Calculated properties

crystal, symmetry, system, functional, result, measured
CsZr₄Ga₂Sb₂, Cmmm, -, r²SCAN, volume per atom 25 Å^3/atom, -
NaB₆, P6/mmm, -, r²SCAN, volume per atom 12 Å^3/atom, -
CaPb₂S₃, Immm, -, r2SCAN+rVV10, magnetic moment per atom 0.0 Bohr magnetons per atom, -
AgScZrTiTe₆, P1, -, r²SCAN, formation energy per atom -0.9 eV/atom, -
AgBi₁₁Ta₄O₂₈, P1, -, r²SCAN, formation energy per atom -1.8 eV/atom, -
Ta, Im3̄m, -, r²SCAN, density ρ 16.65 g/cc; energy relative to competing phases 9 meV/atom; E_coh 7.96 eV/atom; electronic DOS g(EF) 1.23 per eV per atom, "density 16600 kg/m³ (at STP), cohesive energy 8.02 eV per atom (sublimation energy)"
GaNbWO₆, Cc, -, r2SCAN+U, density ρ 5.14 g/cc; energy relative to competing phases 166 meV/atom, -
In₂Ga₄S₉, P4̄n2, Sb(S) defect, "the study of a defect (r2SCAN+rVV10, against HSE06's band edges)", ΔEf of the defect at midgap under optimal growth conditions for its formation 0.42 eV, -
NaBaAgSiO₄, P2₁3, -, r²SCAN, volume per atom 16 Å^3/atom, -
NaTaWO6, C2/c, -, HSE, calculated smallest direct gap 3.44 eV; density ρ 6.72 g/cc, -
BaHSi₂B₂O₈F, P1, -, r²SCAN, electronic contribution to the dielectric constant from r2SCAN 2.76, -
Li4Hg16Zn13Mn2Se32, Cmm2, interstitial H, r2SCAN+rVV10, binding energy of a single interstitial H atom -0.51 eV; relaxation volume Ω_rel of an interstitial hydrogen atom -7.8 Å³; ΔM_tot of the cell on adding one H atom 0.00 μ_B, -
MgNiCuSn, F4̄3m, -, HSE, magnetic moment per atom 0.0 Bohr magnetons per atom, -
La₂UO₆, P2₁2₁2₁, -, r²SCAN, formation energy per atom -3.6 eV/atom, -
YCuZn, Pnma, -, r²SCAN, volume per atom 19 Å^3/atom, -
Zr₅Si₄, Pnma, -, r²SCAN, volume per atom 19 Å^3/atom, -